Task: estimate the r²SCAN result for a (110) film of TiV2Mo (about 9 Å thick, with Ta for the outermost Ti).
Answer: density of states within about 0.2 eV of the Fermi energy 1.290 states/eV per atom

Q: What does HISS give for the (100) surface of NbNi2Si2 [I4/mmm] (3.6 Å film) (remark: doubtful: it includes the strain energy of another functional's geometry)?
A: The surface energy σ is 2.56 J/m2.

Task: estimate the v2-sregTM result for cubic niobium gallium fluoride (NbGaF6) [Fm-3m, #225].
Answer: calculated band gap Eg 3.15 eV

Q: What does HSE give for the point defect Vac(C)^{0} in triclinic HgZnC4N4Se4 [P1, #1] (28-atom cell, from the pure elements)?
A: The energy of formation is 2.11 eV.